Computed values

We ran r2SCAN on Fe segregated to the coincidence interface between Mo(001) and TiN(001) (one solute per 0.79 nm² of interface, lattice-matched at 8:9 surface cells with a 45° twist, mismatch strain of -0.7% and -0.7% taken up by TiN) (remark: not checked against measurements; an idealized interface, with no sites tried inside the TiN) and found that its segregation energy from a substitutional site in bulk Mo (negative if bound) (most stable site) is -1.53 eV.